Simulation summary

## Gd2W4O15 (P21/c)
r2SCAN+rVV10 results
remark: the magnetic order is undecided
maximum local magnetic moment: 6.86 μ_B
saturation magnetisation μ_0M_s: 0.00 T
energy by which FM order is favored over the best competing order: 0.0 meV per magnetic atom

## Ba7BiNb4V4O24 (P1)
hybrid DFT (HSE06) results
atomic volume: 13.2 Å^3/atom

## Ba(SCN)2 (C2/c)
HSEsol results
E_form: -0.50 eV atom⁻¹

## NiGa7Al8Sb16 (nickel gallium aluminum antimonide) (P1)
DFT-PBEsol results
calculated band gap: 0.00 eV